[r2SCAN+rVV10] Sr2Pd2Sb in No. 15: interband part of Im ε(ω) at a photon energy of 3 eV = 8.8, interband part of Im ε(ω) at a photon energy of 5 eV = 5.8
[r2SCAN] U3Fe2Si7 in No. 65: interband part of Im ε(ω) at a photon energy of 0.5 eV = 41, interband part of Im ε(ω) at a photon energy of 0.75 eV = 35, interband part of Im ε(ω) at a photon energy of 1 eV = 39, interband part of Im ε(ω) at a photon energy of 1.25 eV = 34, interband part of Im ε(ω) at a photon energy of 1.5 eV = 26, interband part of Im ε(ω) at a photon energy of 2 eV = 26
[r2SCAN] RhGa5 in Cmcm: interband part of Im ε(ω) at a photon energy of 3 eV = 18, interband part of Im ε(ω) at a photon energy of 5 eV = 8.6
[r2SCAN] Ba4Cu3In in No. 25: interband part of Im ε(ω) at a photon energy of 3 eV = 7.6, interband part of Im ε(ω) at a photon energy of 5 eV = 3.3
[r2SCAN] YZr3 in No. 194: interband part of Im ε(ω) at a photon energy of 3 eV = 16, interband part of Im ε(ω) at a photon energy of 5 eV = 6.2
[r2SCAN] Sr2ScAu4Ga3 in No. 115: interband part of Im ε(ω) at a photon energy of 3 eV = 6.5, interband part of Im ε(ω) at a photon energy of 5 eV = 5.1
[r2SCAN] Ta11W in No. 65: interband part of Im ε(ω) at a photon energy of 3 eV = 16, interband part of Im ε(ω) at a photon energy of 5 eV = 15
[r2SCAN] Pt2MnAl in No. 123: interband part of Im ε(ω) at a photon energy of 0.5 eV = 39, interband part of Im ε(ω) at a photon energy of 0.75 eV = 37, interband part of Im ε(ω) at a photon energy of 1 eV = 35, interband part of Im ε(ω) at a photon energy of 1.25 eV = 27, interband part of Im ε(ω) at a photon energy of 1.5 eV = 19, interband part of Im ε(ω) at a photon energy of 2 eV = 16